Compound; Symmetry; System; Theory; Remark; Result
amorphous In-Ga-Zn oxide (In:Ga:Zn = 3:1:2); -; Zn atom (bonded to 4 O at 1.92 to 2.03 Å), defect-free, quenched sample 7; LAK on r²SCAN geometries; "such values missed their lab check; a learned potential made the glass"; quadrupole coupling C_Q of ⁶⁷Zn 18.5 MHz
wolfram (W); Im3̄m; substitutional Co on the W site at the 1/2⟨111⟩ screw dislocation, b = 1/2⟨111⟩, line direction ⟨111⟩, defect spacing of 8.2 Å along the line; RPBE on PBEsol geometries; the same calculation in r2SCAN missed its lab check; binding energy to the dislocation (positive if they attract) 0.70 eV
Hf(OH)₄(H₂O)₂ + C₂H₈O₇P₂ = Hf(C₂H₅O₇P₂)(OH)(H₂O)₃ + 2 H₂O (aqueous); -; ligand, in any protonation state: 1-hydroxyethane-1,1-diphosphonate; LC-ωPBE-D3(BJ)/SMD//B3LYP-D4 with no outer waters; not checked against measurements, and ωB97M-V/SMD's mean absolute error on binding constants is 8.1 log units; log10 of the equilibrium constant at 25 °C 20.4
W-doped Cu(100) (one substitutional W in the topmost layer); -; -; rev-vdW-DF2; -; "height of W above the clean surface's top atoms 0.06 Å; displacement of W from the lattice site 0.06 Å; distance from W to the nearest Cu 2.56 Å; Bader charge of W 0.40 e; largest displacement of a host atom 0.07 Å"
wurtzite aluminium nitride; -; Sc-on-Al substitution, direction-averaged value for charge-neutral defects; r²SCAN + T-matrix and Boltzmann transport; this method missed its lab check; "lattice thermal conductivity at 300 K (1e17 defects/cm³) 344 W/(m K); lattice thermal conductivity at 300 K (1e18 defects/cm³) 340 W/(m K); lattice thermal conductivity at 300 K (1e19 defects/cm³) 307 W/(m K); lattice thermal conductivity at 300 K (1e20 defects/cm³) 201 W/(m K); lattice thermal conductivity at 300 K (1e21 defects/cm³) 84.2 W/(m K)"
Ga₂O₃ (amorphous); -; "Ga atom (with a share of the trapped electrons; neighbours O at 1.90, 1.95 and 2.06 Å; nearest metal Ga at 2.63 Å; 1.64 Å from the defect) at an O vacancy (charge 0; the missing O was bonded to 2 Ga; nearest metals Ga at 1.3 Å, Ga at 1.6 Å, Ga at 3.0 Å, Ga at 3.5 Å and Ga at 3.7 Å)"; LAK ΔSCF on r²SCAN geometries; "not checked against measurements; a learned potential made the glass; includes a lasting rearrangement of the glass"; core-level Ga 2p binding-energy shift (relative to its element's mean in the defect-free film) 0.29 eV
atomic F adsorbed on bare NiSi(010), in the setting Pnma, whose b is the shortest axis; -; coverage of 0.89 × 10¹⁴ cm⁻²; r²SCAN+rVV10; "the thin slab distorts; the surface is metastable, as it has a lower form"; "deformation energy of the surface 0.06 eV; interaction energy of the deformed adsorbate and surface -5.63 eV; nonlocal dispersion term of the adsorption energy -0.06 eV; zero-point energy change on adsorption 0.06 eV; highest harmonic wavenumber of the adsorbate 836 cm-1"
silanol-terminated SiO₂(101) in the α-cristobalite structure, αOH = 4.9 OH/nm² (single silanols only); -; "reaction O-Hf(C5H5)(NMe2)2* + HCOOH → O-Hf(C5H5)(NMe2)(O2CH)* + HNMe2 (co-reactant's ligand exchange; following O-H* + HfCp(NMe2)3 → O-Hf(C5H5)(NMe2)2* + HNMe2; the grafted Hf is bonded to one O of the surface), 1.63 nm² supercell"; r²SCAN+rVV10; -; "zero-point correction to the activation barrier (from the adsorbed state) -0.03 eV; zero-point correction to the transition-state energy (relative to the separated reactants) 0.01 eV; zero-point correction to the adsorption energy before reaction 0.03 eV; zero-point correction to the reaction energy (from the separated reactants to the separated products) 0.00 eV"
dysprosium-doped Hf₀.₅Zr₀.₅O₂, antipolar orthorhombic phase (Pbca), 6.25% of cation sites doped, 1.56% of oxygen sites vacant as compensation; -; σ = 0, single SQS configuration, Hf₁₅Zr₁₅Dy₂O₆₃; DFT-r2SCAN; not checked against measurements; "shortest edge of the pseudocubic cell 5.044 Å; middle edge of the pseudocubic cell 5.110 Å; longest edge of the pseudocubic cell 5.264 Å"
amorphous InGaZnO_x (In/Ga/Zn molar ratio 4/1/1); -; "H atom (neighbours In at 2.05 Å (which has 4 O), In at 2.06 Å (4 O), In at 2.32 Å (5 O); nearest O at 2.62 and 2.62 Å) at an O vacancy holding two H (charge 0; as two H on metals; the missing O was bonded to 4 In; nearest metals In at 2.2 Å, In at 2.2 Å, In at 2.2 Å, In at 2.3 Å and In at 3.7 Å)"; LAK on r²SCAN geometries; "such values missed their lab check, which had only other elements; a learned potential made the glass; includes a lasting rearrangement of the glass"; "quadrupole coupling C_Q of ²H 0.027 MHz; field-gradient asymmetry η 0.54"
Cl-terminated Si(111); -; "reaction AsH3(g) + Cl* → AsH2* + HCl(g) (exchange with a surface group; the two bonds swap partners) at a surface Si atom, cell area 1.15 nm²"; HSE06-D3(BJ)//r²SCAN+rVV10 with a CCSD(T) cluster correction; not checked against measurements; "adsorption energy before reaction (negative if bound) -0.18 eV; reaction energy (from the separated reactants to the separated products) 0.26 eV; reaction energy (from the separated reactants to the adsorbed products, before desorption) 0.10 eV; desorption energy of the gaseous product 0.16 eV"
elementary step MoHO₂Cl* + H* → MoO₂Cl* + H₂* on Mo(110); -; -; optB88-vdW//rev-vdW-DF2; the same calculation in rev-vdW-DF2 missed its lab check; activation barrier from the separately adsorbed reactants 1.27 eV